Simulation summary

We ran rev-vdW-DF2 on an isolated Cl adatom on the bare GaN(10-10) surface (remark: the same calculation in r2SCAN+rVV10 missed its lab check on barriers) and found that its adatom migration barrier for hopping in the second most favorable direction is 1.331 eV.
When the etch step (*N)2(*NH)Si(OH) + H2O(g) → (*N)(*NH)Si(OH)2 + *NH (H2O breaking the Si-N back bond (to *N)) on non-crystalline Si3N4 with surface concentrations [NH2] = 4.3 nm⁻² and [NH] = 4.3 nm⁻² (at the Si that starts bonded to O at 1.64, N at 1.71, N at 1.79 and N at 1.86 Å, whose 1.86 Å bond breaks, 1.16 nm² cell) is calculated with r²SCAN+rVV10 (remark: one patch of a glass that a learned potential made; one site of one small amorphous model; the surface is metastable, as it has a lower form), the computed HOMO–LUMO gap of the thin slab before the step, including surface states is 3.83 eV and the computed energy gap Eg of the thin slab with its surface states at the transition state is 3.73 eV.
We ran PBEsol on HSE06 geometries on the Ni_{Zr} defect in monoclinic zirconia (P2_1/c) (charge +1, spin 1/2, about C1 symmetry, nucleus: O with 3 Zr at 2.05 to 2.19 Å, 2.83 Å from the atom with the most spin) (remark: a lower, rearranged state exists) and found that its isotropic ¹⁷O HFCC is -4.08 MHz, its ¹⁷O anisotropic HFCC A_aniso (A∥ = A_iso + 2A_aniso) is -8.40 MHz, its electric quadrupole interaction constant eQV_zz/h of O-17 is 0.82 MHz and its site spin magnetisation (Voronoi-cell integration) is 0.053 electrons.
When dissolved Pd in Ni2Si (Pnma) (rich limits set by the pure elements or spontaneous vacancies, ignoring other compounds) is calculated with r2SCAN meta-GGA (remark: this method missed its lab check), the activation energy for Ni-vacancy-mediated diffusion at equilibrium under Ni-rich conditions, referenced to the most stable site is 2.43 eV and the Si-rich equilibrium activation enthalpy of diffusion via V_Ni, with its most stable site as the zero of energy is 1.64 eV.
We ran harmonic transition-state theory on rev-vdW-DF2 on the reaction MoOF4* → MoOF3* + F* on Mo(110) precovered with 10.7 O per nm² (1.12 nm² cell) (remark: this method missed its lab check on clean surfaces' barriers; the layer has a lower arrangement that the search missed; the layer rearranges into a higher form than its reference, and a lower one may exist) and found that its log10 of the unblocked reaction probability per gas-surface encounter at 300 °C (no blocking by the layer) is 0.0.
We ran r2SCAN meta-GGA on an O atom (of a hydroxyl; neighbours Zn at 2.00 Å (which has 3 O), In at 2.14 Å (5 O); H at 0.963 Å; 0.96 Å from the defect) at interstitial H (charge -1; as a hydroxyl; nearest metals Zn at 2.6 Å, In at 2.7 Å, Ga at 3.4 Å, Ga at 3.5 Å and Zn at 3.6 Å) in amorphous InGaZnO4 of low density (5.24 g/cm³) (remark: not checked against measurements; a learned potential made the glass; metals trap two of the electrons, and in HSE06 such forms are almost never as stable as charge +1; includes a lasting rearrangement of the glass; without the cell's charged background, about 0.2 eV higher per unit of positive charge; with the core hole its sign may differ) and found that its O 1s BE shift (initial state only) vs. mean O BE of the defect-free film is 0.65 eV and its O 1s binding energy shift without final-state effects, relative to the same atom in the absence of the defect is 1.10 eV.
When the reaction H2O2* → 2 OH* on Ir(111) precovered with 2.9 CH2CHCH2 per nm² (1.03 nm² cell) is calculated with rev-vdW-DF2 (remark: this method missed its lab check on clean surfaces' barriers; any barrier to entering the layer is left out), the transition-state level on the energy profile, with the gas-phase reactant as zero is -0.53 eV.
We ran rev-vdW-DF2 on PtSSe/PtS2 heterobilayer (top/bottom) in AbC/BaC stacking, upper layer S-Pt-Se bottom to top (sites lettered from the bottom, anions in capitals, strained to a common lattice) (remark: not checked against measurements) and found that its ΔV (top vacuum − bottom vacuum) is 587.1 mV, its rigid-layer shear mode frequency is 19.8 cm-1 and its rigid-layer compressional mode frequency is 30.3 cm-1.
When Hf(NH2)CpCl2 adsorbed on Hf/N-terminated HfN(100) is calculated with optB88-vdW//rev-vdW-DF2 (remark: the same calculation in rev-vdW-DF2 missed its lab check), the ΔEf (vs. Hf(s), CH4(g), HCl(g), NH3(g), H2(g)) is -2.82 eV.
We ran harmonic transition-state theory on r²SCAN+rVV10//rev-vdW-DF2 on the step in which adsorbed Pt(CH3)2(CO)2 and adsorbed H react to give adsorbed Pt(CH3)(CO)2 and adsorbed CH4 on Pt(111) (remark: the same calculation in rev-vdW-DF2 missed its lab check on barriers; a ligand is bound by another atom than usual) and found that its log10 of the site-normalized backward rate constant in s⁻¹ at unit coverages, 300 °C is 2.9.
When an O atom (in C8H19O3Ti; bonded to H and Ti, and to Ti of the surface; donating an H bond to O) of the adsorbed product of the step O-Ti(OtBu)3* + H2O → O-Ti(OH)(OtBu)2* + tBuOH (earlier: Ti(OtBu)4 binds at O-H and loses OtBu as tBuOH) on hydroxylated anatase TiO2(001), with 4.7 terminal OH per nm² (coverage 0.78 per nm²) is calculated with r²SCAN ΔSCF on r²SCAN+rVV10 geometries (remark: its lab check passed, but had no case like this; the real surface's full reconstruction is left out; the product may have lower forms), the O 1s binding energy (referenced to the vacuum level of the adsorbate-free surface, calibrated to one measured line) is 536.91 eV, the EB(O 1s) − EB(substrate O 1s) is 1.26 eV, the O 1s CLS in the initial-state approximation, relative to the substrate peak is 0.18 eV and the final-state contribution to the O 1s core-level shift relative to the substrate peak is 1.08 eV.
We ran ωB97M-V/SMD//B3LYP-D4 on IM3 in the aqueous-phase attack of HF on the Ge-O bond of Ge(OH)-OGeOH (GeO cluster model) (3 further explicit waters, etchant at 1 mol/L, associative path; at this point: adduct) and found that its bond order (Wiberg) of the Ge–O linkage to the departing fragment is 0.52, its IAO-derived charge of the germanium center is 0.91 e, its IAO-derived partial atomic charge on the O being displaced is -0.76 e and its Ge-F WBO (newly formed bond) is 0.58.
When the (Si_{Ge}–F_{O}) defect complex in alpha-quartz germanium dioxide (P3_121) (charge 0, spin 1/2, about C1 symmetry, nucleus: O with 2 Ge at 1.74 to 1.78 Å, 1.78 Å from the atom with the most spin) is calculated with DD-PBE0 on HSE06 geometries (remark: this charge is never the stable one), the isotropic ¹⁷O HFCC is -62.8 MHz, the ¹⁷O anisotropic HFCC A_aniso (A∥ = A_iso + 2A_aniso) is -21.4 MHz, the electric quadrupole interaction constant eQV_zz/h of O-17 is -6.89 MHz and the site spin magnetisation (Voronoi-cell integration) is 0.122 electrons.
When the C_{O} defect in ZnO (zinc oxide) (charge +4, C relaxed off the site, like an interstitial beside a vacancy, no free-carrier scattering, 1e20 defects/cm³) is calculated with HSE06 (partly with r²SCAN force constants) + T-matrix and Boltzmann transport (remark: the same calculation in r2SCAN missed its lab check on dopants that give free carriers; the defect's scattering is probably a little low; from a small supercell, whose images affect the defect strongly; rough, as an atom is too loosely held to be harmonic; the force constants are rough), the lattice thermal conductivity perpendicular to the c axis at room temperature is 15.7 W/(m·K) and the lattice thermal conductivity along the c axis at room temperature is 18.2 W/(m·K).
When the V_Zr–Ar complex in ZrSi2 (zirconium disilicide) (Cmcm) (Ar next to 10 Si) is calculated with PBEsol on rescaled r²SCAN geometries (remark: not checked against measurements), the ZPE-uncorrected E_bind(Ar_i–vacancy) with attraction taken as positive is 3.63 eV and the zero-point-corrected vacancy binding energy E_bind of interstitial Ar (ZPE from r2SCAN, positive when binding is favorable) is 3.63 eV.
When the (K_{i}–Sn_{Si}) defect complex in α-quartz silica (in its lowest form at each charge) is calculated with r2SCAN meta-GGA (remark: depends on the cell's size; not checked against measurements), the relaxation volume for q = +1, EF at the VBM is 41.8 Å³, the V_rel (q = +1, EF = CBM) is 56.7 Å³, the strain derivative of the defect formation energy, dE_f/dε, for biaxial tension in the (001) plane, q = +1, EF at the VBM is -179 meV/%, the lowest slope of formation energy vs. tensile strain among defect orientations, uniaxial stress along [100], charge +1, Fermi level at the valence band maximum is -109 meV/% and the upper limit over orientations of the formation energy vs. tensile strain slope, uniaxial stress along [100], charge +1, Fermi energy at the valence band edge is -21 meV/%.
When a Ga atom (neighbours O at 1.80, 1.84 and 1.85 Å; H at 1.68 Å; nearest metal Zn at 2.93 Å; 1.68 Å from the defect) at an O vacancy holding one H (charge +1; as H on metal; the missing O was bonded to 1 Ga and 2 Zn; nearest metals Ga at 1.8 Å, Zn at 1.9 Å, Zn at 2.6 Å, Zn at 3.4 Å and Ga at 3.4 Å) in gallium zinc oxide (amorphous, 1 Ga per 2 Zn) is calculated with r2SCAN meta-GGA (remark: not checked against measurements; a learned potential made the glass; without the cell's charged background, about 0.2 eV higher per unit of positive charge; with the core hole its sign may differ), the Ga 1s BE shift (initial state only) vs. mean Ga BE of the defect-free film is 0.30 eV and the Ga 1s binding energy shift without final-state effects, relative to the same atom in the absence of the defect is 0.77 eV.
When the reaction O-H* + Ga(NMe2)3 → O-Ga(NMe2)2* + HNMe2 (first ligand exchange) on hydroxylated beta-Ga2O3 (010) surface with 5.8 terminal and 5.8 bridging OH groups per square nanometre (1.37 nm² cell) is calculated with HSE06-D3(BJ)//r²SCAN+rVV10 (remark: not checked against measurements; a surface atom is also pulled from its site; other bonds change too), the reaction energy with both reactants and products at infinite separation is -1.71 eV and the energy cost of desorbing the gaseous product from the surface is -0.01 eV.
We ran binary-encounter-Bethe (BEB) theory on G0W0 levels//ωB97X-D3(BJ) on gaseous As(NCO)3 (name: tris(isocyanato)arsine) (remark: not checked against measurements) and found that its electron energy at the ionization cross section maximum is 88 eV.
We ran HSE06 on r²SCAN+rVV10 geometries on Zn/Si co-doped zinc-blende Al0.67Sc0.33N (4.17% Zn and 4.17% Si, as fractions of cation sites) (stress-free, one quasi-random Al28Sc16Si2Zn2N48 cell) (remark: this method missed its lab check) and found that its computed band gap (counting any defect levels) is 3.33 eV.
We ran rev-vdW-DF2 on MoCl on Si-precovered (5.9 nm⁻²), Si-terminated Mo3Si(110) (1.35 nm² cell) (remark: this method missed its lab check on clean surfaces) and found that its formation energy w.r.t. Mo(s) + HCl(g) + H2(g) is -0.48 eV and its coverage-induced change in adsorption energy from the clean surface (positive if weaker) is 0.31 eV.
When Nb on Sn's site next to a vacancy of Sn in rutile SnO2 (P42/mnm) (charge -2, spin 1/2, about C1 symmetry, nucleus: Nb with 6 O at 1.80 to 2.17 Å, part of the defect, 5.02 Å from the atom with the most spin) is calculated with DD-PBE0 on HSE06 geometries (remark: not checked against measurements), the ⁹³Nb quadrupolar coupling constant (CQ) is 60.8 MHz.
We ran HSE06 on r²SCAN+rVV10 geometries on AlN (wurtzite), In content 4.17% and Y content 4.17% of cation sites (stress-free, one quasi-random Al44In2Y2N48 cell, lowest unconstrained path found for polarization reversal in 48 formula units) (remark: not checked against measurements) and found that its polarization switching barrier is 78.6 meV per formula unit.
When an O atom (bonded to 1 In and 2 Ga; 1.90 Å from the defect) at interstitial H (charge +1; as a hydroxyl; nearest metals Ga at 2.4 Å, Ga at 2.5 Å, Ga at 2.5 Å, Ga at 2.6 Å and In at 3.2 Å) in indium gallium oxide (amorphous, 1 In per 1 Ga) is calculated with LAK on r²SCAN geometries (remark: such values missed their lab check; a learned potential made the glass), the oxygen-17 quadrupolar coupling C_Q is 4.11 MHz.
When a freestanding 0.48 nm (110) film of ScAl (Pm-3m) (2 atomic layers) is calculated with RPBE on rescaled r²SCAN geometries, the g(EF), electronic density of states per atom at the Fermi level is 0.882 states/(eV atom).
We ran HSE06 hybrid DFT on the (S_{O}–In_{Hf}) defect complex in baddeleyite-type hafnium oxide (charge 0, spin 1/2, on the O site with 3 Hf at a mean 2.08 Å, about C1 symmetry, nucleus: O with 2 Hf at 2.06 to 2.07 Å, 1 In at 2.34 Å and 1 S at 2.36 Å, 2.36 Å from the atom with the most spin) (remark: this charge is never the stable one) and found that its smallest-magnitude principal value of the ¹⁷O hyperfine tensor is -5.57 MHz, its intermediate-magnitude principal value of the ¹⁷O hyperfine tensor is -6.96 MHz, its ¹⁷O HFC principal value Aii (greatest in magnitude) is -185 MHz and its A_iso^core(¹⁷O) is 51.5 MHz.
When one H2O molecule in non-crystalline MgSiO3 (at one cell's bottleneck, in a ring of 1 Mg, 5 Si and 6 O atoms, centred 1.23 Å from the nearest atom of the undisturbed glass, closest contact H to O 1.51 Å) is calculated with PBE0-D3(BJ) on r²SCAN+rVV10 geometries (remark: not checked against measurements; a learned potential made the glass; bonds of the glass change; for the intact gas, which may also react with the glass; one of the path's saddles is unconfirmed, so the barrier may be too low; a lower path may be missing), the energy barrier for permeation from the gas phase to the highest saddle point on the most favourable path through the glass is 1.03 eV and the diffusion activation energy ED (maximum along the most favourable pathway through the glass, measured from the most stable site) is 2.60 eV.
When the gas-phase oxidative addition Rh(C2H4)Cp + SiHCl3 → RhH(SiCl3)(C2H4)Cp is calculated with r²SCAN-D4//ωB97X-D3(BJ) (remark: the same calculation in ωB97M-V missed its lab check on transition metals' reaction enthalpies), the enthalpy of reaction at 298 K is -222.7 kJ mol⁻¹.
When the reaction SiH4* → SiH3* + H* on Si-terminated C54-TiSi2(111) precovered with 15.4 F per nm² (1.36 nm² cell) is calculated with harmonic transition-state theory on rev-vdW-DF2 (remark: this method missed its lab check on clean surfaces' barriers; the surface itself rearranges; the layer rearranges into a lower form than its reference; the layer has a lower arrangement that the search missed; counts from the reactant's rearranged layer; may include a further rebuilding of the surface; the barrier may be too low, as DFT didn't follow the whole path), the log10(k1/s⁻¹), forward step, T = 200 °C is -3.0, the log10(k1/s⁻¹), forward step, T = 300 °C is -0.5 and the log10(k1/s⁻¹), forward step, T = 400 °C is 1.2.
We ran HSE06 hybrid DFT on N on O's site in HfSiO4 (I41/amd) (net spin 1 μB at charge 0 and 0 μB at charge -1) (remark: from an extrapolated curve; such barriers missed their lab check, and real ones can be far lower) and found that its classical activation energy for hole capture at charge -1, from the CC diagram is 0.41 eV.
When C on S's site in free-standing monolayer MoS2 (2H) under 2% biaxial compression is calculated with r²SCAN+rVV10 with spin–orbit coupling (remark: such values missed their lab check), the acceptor ionization energy (−1/0) is 1.13 eV, the Ec − ε(−1/0) is 0.79 eV, the (0/-1) transition level referenced to vacuum is -4.90 eV, the ε(−2/−1) − Ev is 2.51 eV, the Ec − ε(−2/−1) is -0.58 eV and the (-1/-2) transition level referenced to vacuum is -3.52 eV.
When hexagonal ZnO (P63mc) in which Br substitutes for 1.39% of the O (dopant concentration 5.9×10²⁰ cm⁻³) (periodic array of neutral dopants, at the undoped r2SCAN lattice, no spin-orbit coupling) is calculated with r2SCAN meta-GGA (remark: not checked against measurements), the EV(doped) − EV(undoped) with the host cores aligned is -0.003 eV, the Bloch character retained by the valence band edge is 96 %, the Br share of the VB edge is 0.1 %, the shift of the conduction band minimum on doping, referenced to the host atomic cores is 0.005 eV, the spectral weight retained by the conduction band edge is 99 % and the proportion of the CBM wavefunction residing on Br is 0.5 %.